Task: estimate the r2SCAN result for CsCl-type CoAl.
Answer: G 137 GPa and Young's modulus 327 GPa
When it is measured, the Young's modulus is 294 GPa (B2).

Q: What does HSE06 with spin-orbit coupling where it matters, over all directions give for Ba8Ti3Nb4O24 (P-3m1, trigonal) (carriers: electrons)?
A: The electron effective mass is 1.60 m₀.

Q: What does r2SCAN give for LaMgAl3O7 (Cmm2, orthorhombic)?
A: The high-frequency dielectric constant ε_∞ (r2SCAN) is 3.14.

Q: What does r2SCAN give for Ga2GeO5 (P-1, triclinic)?
A: The net magnetization is 0.0 μB per atom.

Q: What does RPBE give for HfZr2Si2 (P4/mbm, tetragonal)?
A: The C adsorption energy (RPBE) is 0.74 eV.

Q: What does r2SCAN give for Sr2Au3As (Fmmm, orthorhombic)?
A: The net magnetization is 0.0 μB per atom.

Task: estimate the r2SCAN result for Ho3GeSi4 (P-62c, hexagonal).
Answer: average volume per atom 20 A^3/atom

Q: What does r2SCAN give for the (20-21) surface of Ti2W (P-3m1, trigonal)?
A: The work function is 3.5 eV.

Q: What does r2SCAN give for the (010) surface of As2TeSe2 (P21/c, monoclinic) (remark: on (010), C next to As, H to Se)?
A: The activation barrier E_a for dissociative adsorption of CH4(g) calculated with the r2SCAN functional is 2.707 eV, the kinetic barrier to dissociation of surface-bound CH4 with the r2SCAN meta-GGA is 2.79 eV, the E_TS(CH4 dissociation, r²SCAN) is 2.71 eV and the DFT-r2SCAN energy of side-by-side CH4 dissociation products is 1.58 eV.

Q: What does r2SCAN give for ThCu4Zn2 (I4/mmm, tetragonal)?
A: The net magnetization is 0.0 μB per atom.

Task: estimate the r2SCAN result for the (101) surface of Zr2V3Si4 (P21/c, monoclinic).
Answer: γ_surf 2.5 J/m²

Q: What does r2SCAN give for the (102) surface of MnFeAl (P4/nmm)?
A: The work function is 4.3 eV.